Simulation summary

- tetragonal VCrCo2 (P4/mmm): r2SCAN meta-GGA vanadium electric field gradient (V_zz) -0.58 ×10²¹ V/m², V quadrupolar asymmetry parameter η_Q 0.00, V quadrupolar coupling magnitude 0.730 MHz, highest NQR transition frequency for V 0.156 MHz, chromium electric field gradient (V_zz) 0.94 ×10²¹ V/m², Cr quadrupolar asymmetry parameter η_Q 0.00
- La2RhAgC (P4/mmm): r2SCAN meta-GGA lanthanum electric field gradient (V_zz) -27.5 ×10²¹ V/m², La quadrupolar asymmetry parameter η_Q 0.28, La quadrupolar coupling magnitude 137 MHz, highest NQR transition frequency for La 29.1 MHz, rhodium electric field gradient (V_zz) -20.7 ×10²¹ V/m², Rh quadrupolar asymmetry parameter η_Q 0.00
- orthorhombic Na2GeOS2 (Cmc2_1): r2SCAN meta-GGA sulfur electric field gradient (V_zz) 16.1 ×10²¹ V/m², S quadrupolar asymmetry parameter η_Q 0.01, S quadrupolar coupling magnitude 27.0 MHz, highest NQR transition frequency for S 13.5 MHz
- monoclinic Y6Cu2S (P2_1/c): r2SCAN meta-GGA copper electric field gradient (V_zz) 4.38 ×10²¹ V/m², Cu quadrupolar asymmetry parameter η_Q 0.61, Cu quadrupolar coupling magnitude 23.3 MHz, highest NQR transition frequency for Cu 12.4 MHz, sulfur electric field gradient (V_zz) -0.67 ×10²¹ V/m², S quadrupolar asymmetry parameter η_Q 0.88